DFT results

At the hybrid DFT (HSE06) level, substitutional Hf on the Ti site in Sr₃Ti₂SnO₉ (space group P3̄m1) (substitution level 1/4) shows a theoretical width of the largest electronic gap close to EF of 4.197 eV and a theoretical energy gap between occupied and unoccupied states of 4.197 eV.
At the MACE-MPA-0 (machine-learned potential) level, LaAuZnAs₂(112̄0) (space group P3m1) (slab thickness = 8.6 Å) shows a surface energy γ of 0.7 J/m².
According to r²SCAN+D3(BJ), a neutral missing N atom in Ti₃GeN (space group Cmcm) (cell size N_atoms = 30) has a N(E) within ~0.4 eV of EF of 0.592 states/eV per atom.
According to DFT (r2SCAN), Cs2PbPdCl6 (space group Fm-3m) has a N(E) within ~0.4 eV of EF of 0.367 states/eV per atom.
At the rVV10 level, neutral interstitial Li in Ge₂VF₈ (space group C2/m) (cell size N_atoms = 33) shows a net spin magnetisation per cell of 4 Bohr magnetons and a largest local spin magnetic moment μ_spin of 1.192 Bohr magnetons.
At the DFT (r2SCAN) level, ZrAuGa(112̄0) (space group P6₃mc) (slab thickness = 8.7 Å) shows a WF of 4.5 eV.
At the GLLB-SC level, Cd₈Zn₂SeS₇Te₂ (space group C2) shows a directional harmonic mean hole mass ⟨1/mh*⟩⁻¹ of 0.571 m_e.
According to GW (G₀W₀@r²SCAN), substitutional Ir on the Ge site in Bi₂Ge₃O₉ (space group P6₃/m) (substitution level 1/6) has a theoretical width of the largest electronic gap close to EF of 2.494 eV and a theoretical energy gap between occupied and unoccupied states of 2.494 eV.
At the AM05 level, substitutional Hf on the Ti site in Ti₆Pt₇Al₁₆ (space group Fm3̄m) (substitution level 1/6) shows a N(E) within ~0.4 eV of EF of 0.327 states/eV per atom.
At the MACE-MPA-0 (machine-learned potential) level, Ru₅NiPt₂ (space group C2/m) shows a formation energy of 0.1 eV/atom.
At the DFT (r2SCAN) level, Zn substituting for Ge (next to 2 Ge, 3 Mo, 3 Si and 2 W) in WMoSiGe3 (space group Amm2) (1 in 18) shows a N(E) within ~0.4 eV of EF of 0.248 states/eV per atom.
According to DFT (r2SCAN), Nb₂NiGe₂(100) (space group C2/m) (slab thickness = 17.1 Å) has a WF of 4.3 eV.
At the r²SCAN+D3(BJ)-ATM level, substitutional S on the O site (5-fold site) in gamma-Ba₄Ta₂O₉ (space group P6₃/m) (substitution level 1/18) shows an energy of substitution of 2.8 eV.
According to DFT (PBEsol), InGa₃Al₂N₄P₂ (space group C2) (remark: doubtful: it relaxed to a cell whose proportions differ from the given one's by over 8%) has a ΔH_mix relative to Ga₂AlN₂P (Imm2) and In₂AlN₂P (Imm2) of 8.836 meV per atom.
According to PET-OMat-S (machine-learned potential), substitutional Cu on the Ru site in YRu₂Ga₂C (space group P4/mmm) (substitution level 1/8) has an energy of substitution of 1.5 eV.
According to DFT (PBEsol), neutral antisite Ti on the Nb sublattice in TiNb₄C₄ (space group I4/m) (relative to the pure elements, supercell of 36 atoms) has a defect formation energy of -0.6 eV.